DFT results

HSE06+D3 run on LuI₃ (lutetium iodide) (P6₃/m), [0001]–[11-20] shear strain: +1.8% finished: calculated band gap = 3.34 eV; vs lab value: unstrained LuI3 (R-3): band gap 4.2 eV
GGA-PBEsol run on BAl₆P₂As₅ (Imm2), (001) biaxial strain, ε = +1% finished: hole mass (harmonic mean over directions) = 0.280 m_e, energy relative to the unstrained cell = 1.571 meV/atom, mean in-plane stress, positive in tension = 1.207 GPa